{"formula": "low-density amorphous InGaZnO4 (5.24 g/cm³)", "case": "O atom (bonded to 1 In and 3 Zn; 2.96 Å from the defect) at interstitial H (charge +1; as a hydroxyl; nearest metals Ga at 2.4 Å, Zn at 2.7 Å, Zn at 2.9 Å, Zn at 2.9 Å and Ga at 3.1 Å)", "xc": "HSE06 on r²SCAN geometries", "remark": "such values missed their lab check; a learned potential made the glass", "quadrupole coupling C_Q of ¹⁷O [MHz]": 3.56}
{"formula": "the gas-phase reaction Zn(OiPr)2 → Zn(OiPr) + OiPr", "xc": "a collision-limit estimate on CCSD(T)//PBE0-D3(BJ)", "remark": "not checked against measurements", "log10 of an upper bound on the high-pressure rate constant in s⁻¹ (200 °C)": -22.0, "log10 of an upper bound on the high-pressure rate constant in s⁻¹ (300 °C)": -14.7, "log10 of an upper bound on the high-pressure rate constant in s⁻¹ (400 °C)": -9.5}
{"formula": "pristine CaO(100) surface", "case": "reaction Ca* + WF6(g) → [1 W in Ca's place, with 4 F adsorbed]* + CaF2(g) at a top Ca atom (originally bonded to 5 O), in-plane supercell area: 1.37 nm2", "xc": "r²SCAN+rVV10", "remark": "not checked against measurements", "reaction energy of the conversion [eV]": -3.51}
{"formula": "Ru (0001), bare", "case": "bis(cyclopentadienyl)ruthenium adsorbed on a full inhibitor layer of butanethiol (bound by BuSH → C4H9S* + ½ H2; 5.7 per nm²), 1.57 nm² periodic slab model", "xc": "r²SCAN+rVV10", "remark": "not checked against measurements", "molecular adsorption energy (negative if bound) [eV]": -0.52}
{"formula": "gas-phase reaction GaF3(NCMe) → GaF3 + MeCN", "case": "NCMe: acetonitrile", "xc": "a collision-limit estimate on CCSD(T)//PBE0-D3(BJ)", "remark": "not checked against measurements", "log10 of an upper bound on the high-pressure rate constant in s⁻¹ (200 °C)": 4.5, "log10 of an upper bound on the high-pressure rate constant in s⁻¹ (300 °C)": 6.7, "log10 of an upper bound on the high-pressure rate constant in s⁻¹ (400 °C)": 8.2}
{"formula": "OH-terminated amorphous SiO2 (4.1 OH nm⁻²)", "case": "methylsilane adsorbed, 1.45 nm² slab cell, gas phase at 10 Pa", "xc": "transition-state theory on r²SCAN+rVV10", "remark": "not checked against measurements; one patch of a glass that a learned potential made; the slab has a lower form", "log10 of the equilibrium fractional coverage by the intact molecule, ignoring reactions (250 °C)": -6.9}
{"formula": "gas-phase reaction Ta((CH3)3CN)(N(CH3)2)3 → Ta((CH3)3CN)(CH3NCH2)(N(CH3)2) + HN(CH3)2", "xc": "PBE0-D3(BJ)", "remark": "the same calculation in ωB97M-V missed its lab check on main-group barriers; the saddle lies below the separated products", "activation enthalpy at 298 K (one step) [kJ/mol]": 148.8, "activation entropy at 298 K and 1 bar (one step) [J/(mol K)]": -4}
{"formula": "initially bare Pt(111), after adsorbing 30.0 H per nm²", "case": "0.80 nm² cell", "xc": "r²SCAN+rVV10", "remark": "a rebuilt layer, which a real surface needn't reach; from a provisional projection; r2SCAN+rVV10's magnetism here may be an artefact", "mean H-Pt ICOHP (added H bonded to 1 Pt) [eV]": -3.60, "mean H-Pt bond order ICOBI (added H bonded to 1 Pt)": 0.59}
{"formula": "W (110), bare", "case": "reaction Hf(MeCp)2Me(OMe) → C14H19HfO* + H* (by C-H scission; Hf(MeCp)2Me(OMe) = methoxo(methyl)bis(methylcyclopentadienyl)hafnium) at a full inhibitor layer of acetic acid (bound by AcOH → C2H3O2* + ½ H2; 7.4 per nm²), 1.48 nm² slab cell, gas phase at 10 Pa", "xc": "transition-state theory on rev-vdW-DF2//r²SCAN+rVV10", "remark": "not checked against measurements; from a constrained structure, not a true saddle; its electronic state is in doubt; the inhibitors move aside, over an unknown barrier; with estimated vibrations", "Arrhenius activation energy of the reaction from the adsorbed state (250 °C) [eV]": 4.73, "log10 of the rate constant of the reaction from the adsorbed state in s⁻¹ (250 °C)": -34.9}
{"formula": "pristine monoclinic HfO2(-111)", "case": "surface Hf atom (bonded to 6 O, and to S of the adsorbate; 1.1 Å below the adsorbate-free surface's top heavy atom) beside intact adsorbed H2S, coverage 0.76 × 10¹⁴ cm⁻²", "xc": "r²SCAN ΔSCF on r²SCAN+rVV10 geometries", "remark": "its lab check passed, but had no case like this; its calibration, in a metal, may not carry over; at best metastable, as a reacted form is lower; less sure for a transition metal in a compound", "core-level Hf 4f7/2 binding energy (from the vacuum level of the adsorbate-free surface, calibrated to one measured line) [eV]": 21.79}
{"formula": "bare NiO(100)", "case": "reaction Ni* + 2 H(Me2amd)(g) → Ni vacancy holding 2 H + Ni(Me2amd)2(g) (Me2amd = N,N'-dimethylacetamidinate) at a top Ni atom (originally bonded to 5 O), 1.38 nm² cell", "xc": "ωB97M-V//r²SCAN+rVV10", "remark": "r2SCAN+rVV10 missed its lab check on which materials etch", "overall reaction energy per atom removed [eV]": 1.36}
{"formula": "gas-phase dissociation MoO2Cl(OtBu)⁺ → MoOCl(OtBu) + O⁺", "xc": "ωB97M-V//ωB97X-D3(BJ)", "remark": "not checked against measurements", "dissociation energy at 0 K [eV]": 9.81}
{"formula": "interstitial H2 molecule in a-GaZnO with Ga:Zn = 1:2", "case": "mean of void-adjacent sites", "xc": "HISS", "remark": "a learned potential made the glass; not checked against measurements", "lowest single-hop barrier (charge 0, from H2 to one H on metal and a hydroxyl) [eV]": 0.51, "lowest single-hop barrier (charge 0, H2 moves to another place) [eV]": 0.84}
{"formula": "SiHBr3 adsorbed on Mo(110)", "xc": "detailed balance with unit sticking on r²SCAN+rVV10//rev-vdW-DF2", "remark": "the same calculation in rev-vdW-DF2 missed its lab check on binding energies; some starts fell apart, so it may be short-lived", "log10 of the desorption rate constant in s⁻¹ (200 °C)": 5.5, "log10 of the desorption rate constant in s⁻¹ (300 °C)": 7.3, "log10 of the desorption rate constant in s⁻¹ (400 °C)": 8.6}
{"formula": "electron-impact ion-pair formation from gas-phase MnBr(CO) giving Mn(CO)⁺ and Br⁻", "xc": "ωB97M-V//ωB97X-D3(BJ)", "remark": "not checked against measurements", "thermochemical threshold energy at 0 K [eV]": 7.16}
{"formula": "gas-phase reaction MoOF → MoF + O", "xc": "a collision-limit estimate on r²SCAN-D4//PBE0-D3(BJ) with Lindemann falloff", "remark": "not checked against measurements", "log10 of an upper bound on the rate constant in s⁻¹ (300 °C, in 100 Pa of N2)": -47.4}
{"formula": "ring scission on Cu(111) (*cyclo[CHCHCHCHCHCHCHCH] → *CHCHCHCHCHCHCHCH)", "xc": "RPBE//rev-vdW-DF2", "remark": "only an estimate, as no saddle converged; the reactant is unbound in this method, so this means little", "activation barrier from the adsorbed reactant [eV]": 2.09}
{"formula": "gas-phase dissociative ionization e⁻ + WCl5(OEt) → WCl5⁺ + OEt + 2 e⁻", "xc": "r²SCAN-D4//ωB97X-D3(BJ)", "remark": "not checked against measurements; a structure keeps a stray imaginary mode", "thermochemical threshold energy at 0 K [eV]": 11.28}
{"formula": "the reaction acac* + NH3* → Hacac* + NH2* on Co(0001)", "case": "Hacac: acetylacetone (enol), acac: acetylacetonate", "xc": "harmonic transition-state theory on RPBE//rev-vdW-DF2", "log10 of the forward rate constant in s⁻¹ (200 °C, per site at unit coverages)": 0.6, "log10 of the forward rate constant in s⁻¹ (300 °C, per site at unit coverages)": 2.7, "log10 of the forward rate constant in s⁻¹ (400 °C, per site at unit coverages)": 4.1, "log10 of the backward rate constant in s⁻¹ (300 °C, per site at unit coverages)": 9.2}
{"formula": "clean (0001) face of Al2O3 in the alpha phase", "case": "O atom (in C3H9OSi; bonded to C and Si, and to Al of the surface) of reacted SiMe3(OMe) (split into C3H9OSi (on Al and O) and CH3 (on Al)), coverage 0.73 × 10¹⁴ cm⁻²", "xc": "HSE06 ΔSCF on r²SCAN+rVV10 geometries", "remark": "its lab check passed, but had no case like this; other products may be lower", "core-level O 1s binding energy (from the vacuum level of the adsorbate-free surface, calibrated to one measured line) [eV]": 538.57, "core-level O 1s binding-energy shift (relative to the substrate's own line) [eV]": 3.34}
{"formula": "bare Si(100), with buckled dimers (p(2×2))", "case": "surface Si atom (bonded to 3 Si, and to C of the adsorbate; 0.4 Å below the adsorbate-free surface's top heavy atom) beside intact adsorbed acetic acid, coverage 0.85 per nm²", "xc": "PBEsol ΔSCF on r²SCAN+rVV10 geometries", "core-level Si 2p3/2 binding energy (from the vacuum level of the adsorbate-free surface, calibrated to one measured line) [eV]": 104.24, "core-level Si 2p3/2 binding-energy shift (relative to the substrate's own line) [eV]": -0.10}